Ta2AsP in Imm2 by GGA-PBEsol (remark: doubtful: it includes the strain energy of another functional's geometry) → ΔHf -0.80 eV/atom
Mo3WS8, sheet by LAK → VBM depth below vacuum 6.10 eV